According to optB88-vdW//r2SCAN+rVV10, the reaction C4H12NOSi* + H* → C4H13NOSi at a full inhibitor layer of bis(dimethylamino)dimethylsilane (bound by SiMe2(NMe2)2 + H* → SiC4H12N* + C2H7N; 0.7 per nm²) on amorphous SiO2 with a methylated surface, used as a model of SiOCH, having 2.8 Si-CH3 and 1.4 OH per square nanometer (1.45 nm² cell) (remark: r2SCAN+rVV10 missed its lab check on layers' densities and losses; from a constrained structure, not a true saddle; one patch of a glass that a learned potential made; the products lie above the transition state; the saddle may be that of another motion; the slab may have a lower form) has an activation energy barrier of 5.48 eV.
According to HSE06-D3(BJ)//r2SCAN+rVV10, the reaction GeH4(g) + Cl* → H* + GeH3Cl(g) (exchange with a surface group; the two bonds swap partners) at a surface Si atom on strained Si(001)-2x1:Cl (−1.5% in-plane, negative for compression) (2.29 nm² cell) (remark: not checked against measurements) has a ΔE‡ (from the adsorbed state) of 1.65 eV, a relative energy of the transition state (zero = separated reactants) of 1.46 eV and a reverse reaction barrier relative to the adsorbed product state of 1.19 eV.